K6Si2O7 in P21/c, N substituting for O (site 3 of 4), 1 in 14 by PBEsol -> substitution energy 5.34 eV
ScIn2AlN4 in No. 111, Al-site Hg (Hg_Al), 1 out of 4 by revPBE -> net spin moment of the cell 0.957 μB, largest spin moment on one atom 0.119 μB
MoO3 in No. 129 by r2SCAN -> formation energy -2.04 eV per atom [measured: MoO3 (orthorhombic MoO3 type, Pnma): formation enthalpy = -180.3 kcal/mol (298 K)]
TiMoAl6 in C2/m by PET-OMat-S (machine-learned potential) -> volume 15.4 Å³ per atom
CoNi2Cu3 in No. 156 by SevenNet-0 (machine-learned potential) -> formation energy 0.05 eV per atom
W3MoS5Se3 in P3m1, neutral Cu interstitial, 36-atom cell, from the pure elements by MACE-MPA-0+D3(BJ) (machine-learned potential) -> formation energy 0.59 eV
La3YO6 in P3m1, neutral La vacancy (site 1 of 3), 40-atom cell, from the pure elements by r2SCAN+rVV10 -> formation energy 13.51 eV
Zr2CN in No. 123, neutral C on the N site (C_N), 32-atom supercell by r2SCAN -> density of states within about 0.4 eV of the Fermi level 0.203 states/eV per atom
rocksalt YN in No. 225, (1 1 0) slab, thickness t = 10.4 Å by PBE -> mean distance to the nearest neighbour 2.282 Å, distance between the film's outermost nuclei 8.460 Å, shortest distance between two atoms 2.250 Å
PdPtSTe in No. 25 by PBEsol (remark: doubtful) -> formation energy -0.26 eV per atom
ScInN2 in No. 123, (1 1 0) slab, thickness t = 6.8 Å by PBEsol -> surface energy 1.06 J/m²
MoSeTe in No. 160, two-dimensional (2D) nanosheet, 2 monolayers by LDA (remark: doubtful) -> ionization potential 5.43 eV